Calculated properties

We ran r2SCAN on Sc4SeS2 (R-3m) and found that its formation energy per atom is -1.73 eV per atom. When W24Mo3TcGeAs (P4mm) is calculated with r2SCAN, the formation energy per atom is 0.00 eV per atom. When W4Sb3As3Te2Se6 (P3) is calculated with r2SCAN+rVV10, the formation energy per atom is -0.28 eV per atom. When BaPdCd (P4/nmm) is calculated with PBEsol, the formation energy per atom is -0.44 eV per atom. When Rh5Cu3Ga11 (R3m) is calculated with r2SCAN, the formation energy per atom is -0.46 eV per atom. We ran r2SCAN on Nb3Cu2Tl2 (P4/mmm) and found that its formation energy per atom is 0.12 eV per atom. When In8Al4SbAs11 (P1) is calculated with r2SCAN+rVV10, the formation energy per atom is -0.41 eV per atom. We ran r2SCAN+U on nickel(II) hexafluorosilicate (NiSiF6) (R-3) and found that its formation energy per atom is -3.01 eV per atom. We ran r2SCAN on Ti9O17 (Cmcm) and found that its formation energy per atom is -3.29 eV per atom. When Rb6C32Te9 (Pmm2) is calculated with r2SCAN+rVV10, the formation energy per atom is -0.24 eV per atom. We ran r2SCAN on ZrNbCoNiSi2 (Pmn2_1) and found that its formation energy per atom is -0.79 eV per atom. We ran r2SCAN on Sn(SO4)F2 (P21/c) and found that its formation energy per atom is -1.77 eV per atom. When scandium orthoaluminate (ScAlO3) (C2/m) is calculated with r2SCAN, the formation energy per atom is -3.55 eV per atom. When Cs3Mn2Se4 (Cmcm) is calculated with r2SCAN+rVV10, the formation energy per atom is -1.15 eV per atom. We ran r2SCAN on CaGe38TcTe8Se32 (P1) and found that its formation energy per atom is -0.16 eV per atom. When KInO2 (Pna21) is calculated with HSE06, the formation energy per atom is -1.53 eV per atom. We ran r2SCAN+rVV10 on ordered WTe0.5Se1.5 (P3m1) and found that its formation energy per atom is -0.46 eV per atom. When NaZn2Ta2F15 (P2/c) is calculated with r2SCAN, the formation energy per atom is -3.18 eV per atom. We ran r2SCAN+D4 on Sb4Te (R-3m) and found that its formation energy per atom is -0.01 eV per atom. We ran r2SCAN+rVV10 on LiMgCoO3 (C2/m) and found that its formation energy per atom is -2.19 eV per atom. We ran r2SCAN+rVV10 on calcite-type aluminium orthoborate (R-3c) and found that its formation energy per atom is -3.01 eV per atom. We ran r2SCAN on BaY2Sc29S32 (P4/mmm) and found that its formation energy per atom is -2.09 eV per atom. When Sr2Cu2Al (Immm) is calculated with r2SCAN, the formation energy per atom is -0.15 eV per atom. When KLiCu2Si4O12 (C2/m) is calculated with r2SCAN+U, the formation energy per atom is -2.36 eV per atom.